First-principles data

Formula	Symmetry	Case	Method	Result
Ti3Mo2Pt	Cmmm, #65	(010) face, 13.2 Å film	r2SCAN+SOC	vacuum work function 4.31 eV
VPd3Cu2	P4/mmm, #123	(101) face, 13.2 Å film	r2SCAN+SOC	DOS near E_F (about ±0.2 eV) 0.698 states/eV per atom
PdF3	P321, #150	(10-10) face, 15.6 Å film	DFT-PBEsol	DOS near E_F (about ±0.2 eV) 0.585 states/eV per atom
NbSiC2	Pmn21, #31	(100) face, 9.5 Å film	MVS	vacuum work function 4.17 eV